Computed values

gaseous GeF4, name: germanium tetrafluoride / binary-encounter-Bethe (BEB) theory on Hartree-Fock orbitals with an ωB97M-V threshold (remark: its ionization threshold is unsure) / maximum total ionisation cross section by electron impact: 6.14 Å²
clean (110)-oriented RuAl surface, C atom (in C2H6Al; bonded to 3 H and Al, and to Ru of the surface) of reacted AlMe2Cl (split into C2H6Al (on Ru) and Cl (on Al and Ru)), coverage 1.00 per nm² / RPBE ΔSCF on r2SCAN+rVV10 geometries (remark: not checked against measurements; other products may be lower) / C 1s binding energy plus the adsorbate-free surface's work function, minus the 1s binding energy of C bonded to 3 H and Al in gaseous AlMe2Cl: -1.69 eV
a 6-atom Pt cluster on bare α-Al2O3(0001), lowest form found, unreacted with the surface / rev-vdW-DF2 (remark: the same calculation in r2SCAN+rVV10 missed its lab check; the program warned about an electronic state) / Eb = (E_slab + n E_atom − E_cluster/slab)/n: 4.27 eV
reaction H2* → 2 H* on Ru(0001) precovered with 1.9 PhEt per nm², 1.59 nm² cell, PhEt: ethylbenzene / RPBE//rev-vdW-DF2 (remark: the clean surface's cell may differ in width) / difference in gas-referenced transition-state energy between the covered and clean surfaces (covered − clean): 0.43 eV
gas-phase reaction WOCl4 + SiH4 → W(O)HCl3 + SiH3Cl / transition-state theory on CCSD(T)//PBE0-D3(BJ) (remark: not checked against measurements) / log10 of the reaction frequency per molecule (s⁻¹) in 100 Pa of co-reactant at 200 °C: -6.0 / log10 of the reaction frequency per molecule (s⁻¹) in 100 Pa of co-reactant at 300 °C: -4.4 / log10 of the reaction frequency per molecule (s⁻¹) in 100 Pa of co-reactant at 400 °C: -3.3
amorphous InGaZnO_x (In/Ga/Zn molar ratio 1/2/1), Ga atom (bonded to 4 O; 2.83 Å from the defect) at an O vacancy (charge +2; the missing O was bonded to 3 Ga; nearest metals Ga at 2.5 Å, Ga at 2.6 Å, Ga at 2.8 Å, Zn at 3.5 Å and Ga at 3.6 Å) / DFT (r2SCAN) (remark: such values missed their lab check; a learned potential made the glass; includes a lasting rearrangement of the glass) / ⁷¹Ga C_Q: 33.1 MHz / asymmetry parameter η of the electric field gradient tensor: 0.29
amorphous InGaZnO₄ with 6.9 OH groups/nm², C atom (in CH3; bonded to 3 H, and to Ga of the surface) of reacted GaMe3 (split into C2H6Ga (on O) and CH3 (on Ga)), coverage 0.86 per nm² / r2SCAN+rVV10 (remark: one small patch, and a learned potential made the glass; the surface is metastable, as it has a lower form; other products may be lower) / bond distance R(C–H): 1.09 Å / C–Ga bond length to the surface: 1.95 Å / height z (z = 0 at the top heavy atom of the adsorbate-free surface): 0.9 Å
gas-phase reaction cymene → cyclo[C(CH3)CHCHC(CHCH3)CHCH] + CH3, cymene: p-cymene / a collision-limit estimate on r2SCAN-D4//PBE0-D3(BJ) with Lindemann falloff (remark: not checked against measurements) / log k upper limit (base 10, k in s⁻¹) at 300 °C and 100 Pa N₂: -6.1